| compound | symmetry | functional | remark | formation enthalpy [eV/atom] |
|---|---|---|---|---|
| PbSi7C8 | P-4m2 | r2SCAN+rVV10 | - | -0.06 |
| tetragonal Rh2CaBaGe2 | P4mm | MS1 | doubtful: it includes the strain energy of another functional's geometry | -0.76 |
| Zr4Nb4SnGe3 | Amm2 | PET-OMat-S (machine-learned potential) | - | -0.60 |
| tetragonal SnGaAgO4 | I-4 | DFT-PBEsol | - | -1.22 |